First-principles data

Al2Ti (space group Cmmm), off-center Cl on Al's site, the 4j Al site, with the a axis shorter than b; RPBE + defect scattering theory (remark: not checked against measurements); residual resistivity in the dilute limit (averaged over directions): 42.0 μΩ cm per at.%
Ni5Al3 (space group Cmmm), vacant nickel site, 4e Ni sublattice, a axis shorter than b axis; RPBE + defect scattering theory (remark: not checked against measurements); residual resistivity in the dilute limit (averaged over directions): 13.8 μΩ cm per at.%
WSi2 (space group I4/mmm), platinum-for-silicon substitution; RPBE + defect scattering theory (remark: not checked against measurements; only the initial slope, as a whole at.% may add far less; may not be converged with the cell's size); residual resistivity in the dilute limit (averaged over directions): 151 μΩ cm per at.%
NiAl (space group Pm-3m), copper-for-nickel substitution; r²SCAN + defect scattering theory (remark: not checked against measurements); residual resistivity in the dilute limit: 0.735 μΩ cm per at.%
CoSi2 (space group Fm-3m), chromium-for-silicon substitution; RPBE + defect scattering theory (remark: not checked against measurements); residual resistivity in the dilute limit: 13.8 μΩ cm per at.%
Rh2Si (space group Pnma), Cl on Rh's site, the 4c Rh site whose nearest neighbor is Si at 2.47 Å; r²SCAN + defect scattering theory (remark: not checked against measurements); residual resistivity in the dilute limit (averaged over directions): 61.6 μΩ cm per at.%; residual resistivity in the dilute limit (along a): 66.1 μΩ cm per at.%; residual resistivity in the dilute limit (along b): 68.8 μΩ cm per at.%; residual resistivity in the dilute limit (along c): 50.1 μΩ cm per at.%
Al (space group Fm-3m), substitutional manganese impurity; RPBE + defect scattering theory (remark: the functionals differ widely); residual resistivity in the dilute limit: 4.03 μΩ cm per at.%
CuAl (space group C2/m), nickel-for-aluminum substitution, Al 2d site, unit cell with β = 125°; r²SCAN + defect scattering theory (remark: not checked against measurements); residual resistivity in the dilute limit (averaged over directions): 6.98 μΩ cm per at.%; residual resistivity in the dilute limit (along a): 8.37 μΩ cm per at.%; residual resistivity in the dilute limit (along b): 6.03 μΩ cm per at.%; residual resistivity in the dilute limit (along c): 5.33 μΩ cm per at.%